* CaIn2TiO6 in R3, rhombohedral: r2SCAN+D3(BJ) theoretical E_gap 3.37 eV
* ordered KZnP0.5As0.5 in P-6m2, hexagonal: DFT-HSE06 theoretical E_gap 1.35 eV
* VFe4AlSi2 in R-3m, -1.5% biaxial strain in the (10-10) plane: DFT-HSE06 theoretical E_gap 1.42 eV
* C15 NbCr2 in Fd-3m, cubic, uniaxial strain ∥ [001]: +0.8%: DFT-HSE06 theoretical E_gap 0.00 eV
* SrLi6F8 in R-3: mTASK theoretical E_gap 12.42 eV
* Pd3TeS2Se3 in P3m1, trigonal: HSE06+D3(BJ) theoretical E_gap 0.00 eV
* Zr2Pt2GaSb in I-42d, tetragonal, uniaxial strain ∥ [110]: +0.8%: DFT-PBEsol theoretical E_gap 1.05 eV
* LaGaAl in P63/mmc: DFT-HSE06 theoretical E_gap 0.00 eV
* Au3VSe4 in P-43m, -0.75% biaxial strain in the (110) plane: r2SCAN+rVV10 theoretical E_gap 0.70 eV
* InSiTe3 in R-3: DD-r2SCANH theoretical E_gap 1.43 eV
* Ta3TiC4 in Pmmm, orthorhombic: DFT-HSE06 theoretical E_gap 0.00 eV
* Sc2MgSi2 in P4/mbm, tetragonal: DFT-HSE06 theoretical E_gap 0.00 eV